{"compound": "In₂AlGaP₃As", "space_group": "Pm, #6", "method": "MACE-MPA-0+D3(BJ) (machine-learned potential)", "In₂Ga₂P₃As–In₂Al₂P₃As mixing energy (R3m endmembers as reference) [meV atom⁻¹]": 0.756}